Computed values

AlNb₃Ti₂ (space group P-3m1) / DFT (r2SCAN) / atomic volume: 17.1 Å3/atom
Sb₂TeSe₂ (space group R3m) / r2SCAN+rVV10 / heat of formation: -0.23 eV/atom
Zn₂MgSrO₄ (space group Pmn2₁) / DFT (r2SCAN) / magnetic moment per atom: 0.00 Bohr magnetons per atom
Ir₂MnSe₄ (space group C2/m) / DFT (r2SCAN) / modulus of rigidity (G): 43 GPa / E-modulus: 109 GPa
Be₂GeS₄ (space group I-4) / DFT (r2SCAN) / TD-DFT reflectivity R at λ = 58.4 nm: 16.7 % / TD-DFT reflectivity R at λ = 30.4 nm: 0.29 % / TDDFT absorption depth at 58.4 nm: 15.5 nm / TDDFT absorption depth at 30.4 nm: 157.2 nm / α⁻¹(30.4 nm)/α⁻¹(58.4 nm): 10.1
Zn₂HgMg₂Se₅ (space group I-4m2) / hybrid DFT (HSE06) / computed lowest direct bandgap: 1.92 eV
CaC (space group Immm) / DFT (r2SCAN) / ρ: 2.49 g/cm3 / decomposition energy (negative if stable): 155 meV per atom / cohesive energy: 4.93 eV/atom / DOS at E_F: 0.59 per eV per atom
WZr₂SiS₈ (space group P312) / r2SCAN+rVV10 / heat of formation: -1.21 eV/atom